Relaxed structures from a DFT study of randomly placed Mo atoms on Ta sites in Ta (Im-3m); 6.0 per 100 lattice sites

They can include metastable forms, forms that only their symmetry keeps from distorting, and reference structures, such as a clean host or a free molecule. Many lattices were held, and may come from another functional. Learned potentials proposed many of the starting structures, and made any amorphous part.

A periodic cell (12 Mo and 188 Ta atoms), relaxed in PBEsol with the lattice free:
200
Lattice="-3.2619 -6.5304 -13.0543 3.2473 -13.0578 6.5292 -14.6908 -1.6473 4.9057" pbc="T T T"
Ta -4.904 -8.125 -11.428
Ta -6.494 -9.833 -9.83
Ta -3.294 -9.824 -9.839
Ta -6.561 -6.501 -9.824
Ta -3.257 -6.54 -9.798
Ta -1.674 -14.731 -8.207
Ta -8.147 -11.41 -8.173
Ta -1.648 -11.431 -8.172
Ta -11.427 -8.169 -8.168
Ta -8.157 -8.161 -8.172
Ta -4.907 -8.166 -8.175
Ta -1.643 -8.165 -8.166
Ta -14.681 -8.145 -8.15
Ta -4.91 -4.926 -8.163
Ta -4.912 -11.44 -8.129
Ta -9.762 -13.102 -6.558
Ta -6.558 -13.105 -6.565
Ta -16.303 -9.839 -6.559
Ta -13.085 -9.839 -6.552
Ta -3.308 -16.351 -6.477
Ta -6.527 -16.327 -6.539
Ta -3.268 -13.069 -6.531
Ta -13.087 -13.039 -6.542
Ta -9.793 -9.797 -6.535
Ta -6.533 -9.794 -6.525
Ta -3.268 -9.799 -6.521
Ta -13.026 -6.511 -6.493
Ta -9.824 -6.51 -6.5
Ta -6.528 -6.534 -6.523
Ta -3.271 -6.539 -6.531
Ta -8.2 -17.948 -4.905
Mo -4.909 -17.948 -4.898
Ta -1.618 -17.949 -4.888
Ta -14.707 -14.707 -4.886
Ta -11.424 -14.692 -4.891
Ta -8.159 -14.704 -4.864
Ta -4.913 -14.664 -4.896
Ta -1.656 -14.702 -4.921
Ta -14.696 -11.429 -4.857
Ta -11.424 -11.442 -4.896
Ta -8.16 -11.44 -4.899
Ta -4.902 -11.445 -4.888
Ta -1.648 -11.437 -4.885
Ta -14.681 -8.173 -4.891
Ta -11.439 -8.205 -4.9
Ta -8.165 -8.161 -4.898
Ta -4.896 -8.167 -4.879
Ta -1.643 -8.157 -4.881
Ta -8.12 -4.893 -4.887
Ta -4.89 -4.893 -4.885
Ta -1.641 -4.892 -4.928
Ta -9.806 -19.605 -3.266
Ta -6.513 -19.566 -3.294
Ta -6.507 -16.357 -3.29
Ta -13.071 -16.332 -3.267
Ta -9.813 -16.332 -3.26
Ta -3.286 -16.325 -3.26
Ta -13.054 -13.068 -3.256
Ta -0.039 -13.092 -3.254
Ta -9.798 -9.799 -3.282
Ta -16.327 -6.538 -3.258
Ta -13.026 -6.52 -3.271
Ta -9.83 -6.517 -3.307
Ta -0.054 -16.281 -3.225
Ta -9.805 -13.059 -3.244
Ta -6.543 -13.057 -3.243
Ta -3.24 -13.099 -3.217
Ta -13.052 -9.797 -3.24
Ta -6.548 -9.792 -3.246
Ta -3.266 -9.806 -3.249
Ta -6.542 -6.545 -3.243
Ta -3.24 -6.496 -3.224
Ta -6.526 -3.27 -3.248
Ta -3.233 -3.289 -3.223
Ta -8.172 -17.965 -1.666
Ta -14.706 -17.961 -1.628
Ta -11.43 -17.965 -1.617
Ta -4.912 -17.953 -1.596
Ta -14.705 -14.707 -1.635
Ta -11.437 -14.714 -1.619
Ta -8.169 -14.715 -1.627
Ta -4.945 -14.711 -1.623
Mo -1.639 -14.685 -1.61
Ta -14.697 -11.447 -1.611
Ta -11.409 -11.401 -1.594
Ta -8.201 -11.396 -1.595
Ta -4.9 -11.438 -1.628
Ta -1.607 -11.443 -1.589
Ta -14.693 -8.172 -1.633
Ta -11.388 -8.17 -1.573
Ta -8.224 -8.163 -1.578
Ta -4.883 -8.16 -1.626
Ta -1.633 -8.184 -1.624
Ta -14.69 -4.899 -1.624
Ta -11.399 -4.946 -1.569
Ta -8.203 -4.937 -1.603
Ta -4.929 -4.905 -1.622
Mo -1.629 -4.897 -1.636
Ta -1.628 -1.594 -1.629
Ta -13.082 -19.596 0.023
Ta -6.574 -16.357 0.043
Ta -13.077 -16.333 0.018
Ta -3.241 -16.289 -0.024
Ta -0.049 -16.311 -0.029
Ta -13.06 -13.07 0.022
Ta -9.814 -13.095 0.016
Ta -6.551 -13.054 0.016
Ta -3.27 -13.096 -0.018
Mo -0.015 -13.075 0.001
Ta -13.096 -9.786 0.023
Mo -9.804 -9.805 0.015
Ta -6.509 -9.796 0.009
Ta -3.264 -9.813 0.013
Ta 0.003 -9.777 -0.024
Ta -13.105 -6.555 0.023
Ta -6.518 -6.552 0.006
Mo -9.802 -6.535 0.012
Ta -3.208 -6.491 0.016
Ta -0.045 -6.478 0.005
Ta -6.547 -3.281 0.006
Ta -3.223 -3.318 0.003
Ta -0.074 -3.306 -0.007
Ta -9.797 -3.24 0.01
Ta -9.782 -16.364 0.051
Ta -8.17 -14.677 1.649
Ta -4.909 -14.706 1.644
Ta -1.61 -14.668 1.643
Ta 1.598 -14.658 1.611
Ta -14.689 -11.448 1.649
Ta -11.423 -11.409 1.628
Ta -8.198 -11.387 1.621
Ta -4.903 -11.438 1.642
Ta -1.596 -11.439 1.633
Ta 1.551 -11.43 1.636
Ta -11.391 -8.174 1.607
Ta -8.22 -8.166 1.599
Ta -4.884 -8.156 1.607
Ta -11.401 -4.941 1.598
Ta -8.195 -4.949 1.62
Ta -4.929 -4.917 1.636
Mo -1.638 -4.905 1.641
Ta -4.89 -1.677 1.627
Ta -8.158 -1.642 1.642
Ta -11.473 -17.964 1.655
Mo -8.174 -17.97 1.652
Ta -11.451 -14.709 1.657
Ta -1.609 -8.222 1.664
Ta -14.72 -8.141 1.694
Ta -14.723 -4.925 1.678
Ta -9.808 -13.061 3.243
Ta -0.032 -6.473 3.213
Ta -9.773 -16.367 3.259
Ta -6.58 -16.362 3.256
Ta -13.074 -16.297 3.325
Ta -13.084 -13.104 3.312
Ta -6.549 -13.055 3.27
Ta -3.271 -13.064 3.261
Ta -0.007 -13.088 3.295
Ta -13.062 -9.799 3.276
Ta -9.804 -9.802 3.303
Ta -6.526 -9.768 3.292
Ta -3.325 -9.777 3.284
Mo -0.007 -9.794 3.259
Ta -6.514 -6.581 3.279
Ta -13.008 -6.518 3.301
Ta -9.825 -6.517 3.324
Ta -3.259 -6.547 3.256
Ta -13.039 -3.317 3.298
Ta -9.83 -3.3 3.285
Ta -6.541 -3.275 3.256
Ta -1.62 -11.396 4.841
Ta -11.383 -14.671 4.947
Ta -8.2 -14.675 4.928
Ta -4.907 -14.703 4.895
Ta -1.644 -14.702 4.915
Ta -11.423 -11.475 4.94
Ta -8.197 -11.453 4.926
Ta -4.896 -11.456 4.902
Ta 1.593 -11.391 4.864
Ta -11.45 -8.211 4.91
Ta -8.187 -8.168 4.902
Mo -4.892 -8.171 4.893
Ta -1.587 -8.195 4.862
Mo -11.436 -4.903 4.892
Ta -8.124 -4.908 4.891
Mo -9.808 -13.076 6.536
Ta -6.515 -13.07 6.526
Ta -9.806 -9.775 6.539
Ta -6.514 -9.776 6.492
Ta -13.012 -6.512 6.501
Ta -9.815 -16.376 6.551
Ta -3.236 -13.029 6.554
Ta -0.05 -13.021 6.554
Ta -13.102 -9.833 6.562
Ta -11.413 -14.684 8.148
Ta -8.211 -14.679 8.149
Ta -11.386 -11.478 8.132
Ta -8.191 -11.454 8.136
Ta -9.814 -13.074 9.829
Ta -11.441 -14.704 11.423

A periodic cell (12 Mo and 188 Ta atoms), relaxed in PBEsol with the lattice free:
200
Lattice="-0.0101 -6.5047 -13.0437 -13.038 -6.5224 3.2595 -6.5316 13.0552 -6.5496" pbc="T T T"
Ta -8.152 4.935 -17.977
Ta -9.833 3.312 -16.365
Ta -13.027 3.35 -16.382
Ta -6.538 0.034 -16.325
Ta -6.54 3.301 -16.338
Ta -6.545 6.549 -16.34
Ta -14.658 1.642 -14.759
Ta -17.94 -1.591 -14.714
Ta -14.663 -1.564 -14.749
Ta -11.456 -1.572 -14.737
Ta -8.16 -1.615 -14.698
Ta -4.899 -1.589 -14.691
Ta -11.457 1.639 -14.743
Ta -17.937 1.669 -14.69
Ta -8.172 1.676 -14.704
Ta -4.899 1.666 -14.699
Ta -11.423 4.92 -14.683
Ta -8.168 4.931 -14.695
Ta -6.519 -3.262 -13.104
Ta -3.302 -3.29 -13.095
Ta -16.299 -3.22 -13.081
Ta -13.051 -3.233 -13.083
Ta -9.792 -3.245 -13.085
Ta -16.299 0.028 -13.085
Ta -9.803 0.026 -13.079
Ta -6.536 0.026 -13.063
Ta -3.264 0.018 -13.056
Ta -16.304 3.281 -13.077
Ta -13.058 3.28 -13.08
Ta -9.806 3.284 -13.074
Ta -6.541 3.29 -13.066
Ta -9.8 6.551 -13.058
Ta -13.059 0.029 -13.044
Ta -6.518 6.583 -13.023
Ta -6.518 9.774 -13.022
Ta -8.166 -8.111 -11.461
Ta -8.129 -4.914 -11.478
Ta -17.945 1.654 -11.459
Ta -4.904 4.887 -11.455
Ta -14.68 -8.15 -11.434
Ta -11.422 -8.119 -11.398
Mo -4.913 -8.121 -11.444
Ta -14.676 -4.872 -11.446
Ta -11.421 -4.874 -11.443
Ta -4.936 -4.886 -11.447
Ta -1.652 -4.886 -11.442
Ta -17.944 -1.593 -11.436
Ta -14.689 -1.6 -11.432
Ta -11.418 -1.621 -11.441
Ta -8.159 -1.624 -11.448
Ta -4.9 -1.619 -11.439
Ta -1.64 -1.638 -11.444
Ta -14.696 1.659 -11.424
Ta -11.424 1.656 -11.432
Ta -8.156 1.657 -11.432
Ta -4.901 1.65 -11.42
Ta -14.698 4.9 -11.426
Ta -11.431 4.912 -11.427
Ta -8.157 4.919 -11.424
Ta -8.222 8.195 -11.391
Ta -13.023 -9.809 -9.833
Ta -9.789 -9.791 -9.836
Ta -13.054 -6.508 -9.798
Ta -9.777 -6.506 -9.799
Ta -6.504 -6.534 -9.804
Ta -3.302 -6.534 -9.826
Ta -9.778 -3.257 -9.815
Ta -6.529 -3.265 -9.806
Ta -3.27 -3.262 -9.804
Ta -16.303 -3.236 -9.804
Ta -13.05 -3.241 -9.805
Ta -13.053 0.016 -9.8
Ta -9.786 0.016 -9.807
Ta -6.533 0.007 -9.802
Ta -3.262 0.002 -9.799
Ta -16.337 0.054 -9.763
Ta -13.057 3.285 -9.786
Ta -9.795 3.28 -9.789
Ta -6.505 3.312 -9.767
Ta -3.295 3.303 -9.759
Ta -13.066 6.547 -9.823
Ta -9.809 6.517 -9.783
Ta -6.491 6.541 -9.794
Ta -6.497 9.751 -9.831
Ta -16.344 3.261 -9.747
Ta -11.41 -8.152 -8.168
Ta -8.163 -8.147 -8.173
Ta -14.683 -4.874 -8.161
Ta -11.413 -4.879 -8.162
Ta -8.152 -4.882 -8.163
Ta -4.899 -4.882 -8.162
Ta -1.636 -4.89 -8.151
Ta -14.687 -1.612 -8.15
Ta -11.415 -1.625 -8.161
Ta -8.151 -1.626 -8.167
Ta -4.898 -1.63 -8.161
Ta -1.632 -1.631 -8.15
Ta -11.413 1.642 -8.157
Ta -8.152 1.646 -8.166
Ta -4.895 1.609 -8.164
Mo -17.948 1.651 -8.163
Ta -8.184 4.91 -8.167
Mo -4.901 4.908 -8.168
Ta -11.423 8.176 -8.162
Ta -8.196 8.206 -8.197
Ta -14.659 1.642 -8.149
Ta -14.663 4.934 -8.126
Ta -11.454 4.935 -8.128
Ta -17.981 4.959 -8.14
Ta -16.326 3.263 -6.559
Ta -6.51 3.291 -6.557
Mo -13.049 6.538 -6.556
Ta -6.51 6.511 -6.579
Ta -6.546 9.814 -6.56
Ta -13.052 -9.772 -6.529
Ta -13.046 -6.514 -6.527
Ta -9.781 -6.513 -6.521
Ta -6.527 -6.503 -6.512
Ta -13.039 -3.25 -6.524
Ta -9.779 -3.251 -6.514
Ta -6.533 -3.251 -6.505
Ta -3.261 -3.249 -6.539
Ta -16.359 0.012 -6.529
Ta -13.036 0.003 -6.523
Ta -9.771 0.01 -6.548
Ta -6.527 -0.006 -6.516
Ta -3.258 -0.006 -6.512
Ta -13.048 3.242 -6.517
Ta -9.79 3.272 -6.518
Ta -3.286 3.285 -6.549
Ta -9.762 6.546 -6.544
Ta -16.337 6.574 -6.51
Ta -9.824 9.836 -6.497
Ta -17.976 4.911 -4.956
Ta -11.412 -8.156 -4.878
Ta -14.672 -4.873 -4.885
Ta -11.416 -4.878 -4.883
Ta -8.164 -4.877 -4.873
Ta -4.866 -1.657 -4.858
Ta -14.645 -1.629 -4.897
Ta -11.375 -1.603 -4.883
Ta -14.686 1.624 -4.903
Ta -11.379 1.601 -4.871
Ta -8.17 1.618 -4.877
Ta -4.895 1.643 -4.929
Ta -17.936 1.672 -4.882
Ta -11.464 4.948 -4.916
Ta -8.136 4.893 -4.911
Ta -4.898 4.892 -4.874
Ta -14.639 4.953 -4.922
Ta -14.611 8.137 -4.932
Ta -11.461 8.105 -4.921
Ta -8.154 8.178 -4.927
Ta -4.894 8.166 -4.923
Ta -4.873 -4.847 -4.848
Ta -8.186 -1.59 -4.845
Ta -1.643 -1.631 -4.836
Ta -13.061 -6.529 -3.279
Ta -16.337 -0.024 -3.31
Mo -9.782 -0.01 -3.25
Ta -6.479 0.031 -3.261
Ta -13.045 3.237 -3.292
Ta -16.292 3.294 -3.301
Ta -9.787 3.295 -3.286
Mo -13.049 6.541 -3.288
Ta -9.756 6.54 -3.293
Ta -16.359 6.574 -3.342
Ta -9.78 -6.519 -3.24
Ta -9.805 -3.252 -3.197
Ta -6.563 -3.251 -3.235
Ta -13.008 -3.229 -3.219
Mo -3.267 -3.245 -3.238
Ta -13.04 -0.034 -3.236
Ta -3.313 0.051 -3.234
Ta -6.507 3.223 -3.246
Ta -3.286 3.227 -3.247
Ta -1.643 -1.624 -1.681
Ta -14.679 1.631 -1.661
Ta -11.388 1.629 -1.681
Ta -8.185 1.577 -1.653
Ta -1.608 1.599 -1.672
Ta -14.647 -4.912 -1.607
Ta -11.45 -4.935 -1.618
Ta -8.132 -4.901 -1.577
Ta -14.711 -1.647 -1.634
Mo -11.399 -1.634 -1.639
Ta -8.131 -1.577 -1.615
Ta -4.89 -1.648 -1.646
Mo -4.917 1.613 -1.629
Ta -13.02 -0.028 -0.056
Mo -13.056 -6.515 0.01
Ta -9.817 -3.26 -0.003
Ta -12.997 -3.246 -0.006
Ta -6.488 -3.221 0.023
Ta -16.296 0.007 -0.02
Ta -9.832 -0.031 -0.025
Mo -6.511 0.001 -0.021
Ta -3.292 -0.008 -0.019
Mo -11.409 -4.894 1.608
Ta -13.017 -6.494 3.237

A periodic cell (12 Mo and 188 Ta atoms), relaxed in PBEsol with the lattice free:
200
Lattice="0.0028 -6.5225 13.0453 -0.0021 -13.0442 -6.5221 16.3386 0.0007 0.0039" pbc="T T T"
Ta 3.295 -13.015 -6.49
Ta 1.595 -11.392 -4.895
Mo 4.904 -11.408 -4.898
Ta 8.204 -11.403 -4.87
Ta 11.447 -11.393 -4.904
Ta 14.682 -11.434 -4.907
Ta 0.001 -13.039 -3.259
Ta 3.291 -13.006 -3.29
Ta 6.511 -13.022 -3.297
Ta 9.81 -13.045 -3.268
Ta 13.063 -13.041 -3.271
Ta 3.283 -9.804 -3.287
Ta 6.506 -9.811 -3.296
Ta 9.814 -9.776 -3.254
Ta 16.31 -9.762 -3.297
Ta 13.101 -9.737 -3.304
Ta 3.281 -6.524 -3.256
Ta 6.547 -6.519 -3.253
Ta 9.804 -6.522 -3.253
Ta 14.704 -11.387 -1.66
Ta 1.592 -8.145 -1.656
Ta 14.738 -8.121 -1.662
Ta 1.59 -4.938 -1.661
Ta 1.63 -14.653 -1.628
Ta 4.901 -14.661 -1.635
Ta 8.164 -14.659 -1.634
Ta 11.446 -14.655 -1.624
Ta 14.704 -14.661 -1.62
Ta 1.619 -11.39 -1.626
Ta 4.894 -11.408 -1.602
Ta 8.17 -11.42 -1.636
Ta 11.462 -11.396 -1.626
Ta 4.897 -8.162 -1.639
Ta 8.169 -8.161 -1.636
Ta 11.472 -8.156 -1.63
Ta 4.897 -4.898 -1.626
Ta 8.205 -4.873 -1.594
Ta 11.436 -4.885 -1.611
Ta 14.739 -4.948 -1.635
Ta 9.804 -16.301 0.002
Ta 13.067 -16.299 0.003
Ta 3.266 -13.033 0.009
Ta 6.536 -13.042 0.013
Ta 9.801 -13.033 0.012
Ta 13.104 -12.995 0.034
Ta 16.308 -12.995 0.037
Ta 3.259 -9.768 0.001
Ta 6.53 -9.777 -0.024
Ta 9.802 -9.788 0.008
Ta 9.811 -6.565 0.004
Ta 13.104 -6.559 0.032
Ta 3.26 -6.541 -0.031
Ta 6.533 -6.532 0.008
Ta 0.018 -3.283 -0.002
Ta 3.248 -3.283 -0.003
Ta 6.502 -3.274 0.009
Mo 9.81 -3.266 -0.002
Ta 13.105 -3.281 -0.01
Ta 13.13 -9.776 0.059
Ta 16.3 -9.771 0.057
Ta 16.324 -6.565 0.062
Ta 1.618 -14.659 1.635
Ta 4.904 -14.684 1.638
Ta 8.182 -14.68 1.647
Ta 11.445 -14.656 1.62
Ta 14.696 -14.692 1.645
Ta 1.649 -11.405 1.636
Ta 11.42 -11.42 1.649
Mo 14.704 -11.416 1.629
Ta 11.425 -8.167 1.635
Mo 14.71 -8.151 1.645
Ta 8.204 -4.863 1.597
Ta 11.419 -4.874 1.597
Ta 14.706 -4.869 1.637
Ta 11.405 -1.656 1.593
Ta 1.637 -1.628 1.628
Ta 4.907 -1.65 1.624
Ta 8.193 -1.645 1.596
Ta 14.707 -1.634 1.631
Ta 4.931 -11.383 1.665
Ta 8.143 -11.394 1.667
Ta 4.904 -8.157 1.682
Ta 8.135 -8.188 1.659
Ta 1.678 -8.142 1.669
Ta 1.658 -4.94 1.666
Ta 4.865 -4.931 1.658
Ta 13.142 -9.808 3.25
Ta 13.087 -6.555 3.235
Ta 16.288 -6.565 3.248
Ta 0.002 -16.301 3.264
Ta 3.262 -16.296 3.263
Ta 6.571 -16.34 3.296
Ta 9.807 -16.301 3.319
Ta 13.032 -16.265 3.295
Ta 6.535 -13.075 3.265
Ta 9.834 -13.071 3.294
Ta 3.266 -13.044 3.272
Ta 13.089 -13.009 3.296
Ta 16.289 -12.979 3.268
Ta 3.241 -9.811 3.276
Mo 6.531 -9.778 3.267
Ta 9.827 -9.778 3.266
Ta 16.275 -9.805 3.258
Mo 3.265 -6.537 3.265
Ta 6.565 -6.49 3.253
Ta 9.81 -6.52 3.255
Ta 0.011 -3.262 3.269
Ta 6.537 -3.261 3.251
Ta 9.805 -3.258 3.282
Ta 13.064 -3.258 3.26
Ta 3.267 -3.235 3.264
Ta 4.899 -8.154 4.845
Ta 11.47 -17.951 4.896
Ta 1.625 -17.921 4.91
Ta 4.877 -17.941 4.872
Mo 8.175 -17.937 4.899
Ta 14.698 -17.921 4.901
Ta 1.622 -14.663 4.906
Ta 4.896 -14.686 4.909
Mo 11.448 -14.656 4.898
Ta 14.722 -14.683 4.869
Ta 8.148 -14.649 4.906
Ta 1.638 -11.416 4.903
Ta 4.932 -11.383 4.872
Ta 8.143 -11.386 4.864
Ta 11.427 -11.385 4.895
Mo 14.698 -11.416 4.902
Ta 8.14 -8.181 4.862
Ta 11.461 -8.167 4.893
Ta 1.64 -8.15 4.875
Ta 14.702 -8.143 4.935
Ta 1.659 -4.933 4.862
Ta 4.871 -4.922 4.865
Ta 8.172 -4.888 4.892
Ta 11.446 -4.9 4.891
Ta 14.705 -4.894 4.896
Ta 6.545 -19.52 6.527
Ta 9.775 -19.512 6.495
Ta 6.539 -16.357 6.529
Ta 9.81 -16.293 6.471
Ta 13.06 -16.237 6.515
Ta 9.833 -13.068 6.491
Ta 3.262 -13.039 6.523
Ta 6.54 -13.032 6.522
Ta 13.107 -13.039 6.514
Ta 16.261 -13.015 6.528
Ta 3.263 -9.78 6.522
Ta 9.801 -9.776 6.52
Ta 13.115 -9.84 6.52
Ta 16.293 -9.844 6.522
Ta 0.011 -6.527 6.518
Ta 3.272 -6.538 6.548
Ta 6.528 -6.529 6.512
Ta 9.803 -6.526 6.519
Ta 13.065 -6.518 6.529
Ta 0.009 -3.26 6.514
Ta 3.27 -3.263 6.515
Ta 6.533 -3.262 6.514
Ta 3.286 -16.319 6.558
Ta 16.301 -16.255 6.555
Ta 6.531 -9.767 6.556
Ta 8.175 -14.678 8.141
Mo 14.708 -14.661 8.149
Ta 4.91 -14.647 8.138
Ta 11.427 -11.427 8.136
Ta 1.619 -8.175 8.149
Ta 8.179 -4.889 8.135
Ta 11.423 -14.662 8.171
Ta 1.619 -14.638 8.174
Ta 1.614 -11.451 8.174
Ta 4.905 -11.409 8.154
Ta 8.178 -11.42 8.154
Mo 14.711 -11.426 8.176
Ta 4.906 -8.15 8.171
Ta 11.445 -8.161 8.155
Ta 8.177 -8.141 8.166
Ta 14.699 -8.136 8.15
Ta 1.632 -4.886 8.156
Ta 4.911 -4.893 8.159
Ta 11.433 -4.883 8.173
Ta 14.7 -4.883 8.163
Ta 13.104 -13.037 9.728
Mo 16.316 -13.048 9.759
Ta 3.258 -9.788 9.791
Ta 6.543 -9.779 9.799
Ta 9.815 -9.793 9.756
Ta 13.102 -9.837 9.755
Ta 16.31 -9.806 9.758
Ta 0.003 -6.527 9.79
Ta 3.265 -6.532 9.788
Ta 6.578 -6.498 9.827
Ta 9.779 -6.5 9.821
Ta 13.064 -6.537 9.796
Ta 1.633 -8.16 11.419
Ta 11.418 -8.194 11.435
Ta 14.705 -8.17 11.403
Ta 4.91 -8.146 11.431
Ta 8.201 -8.203 11.456
Ta 13.065 -6.539 13.038
Ta 16.339 -6.53 13.038
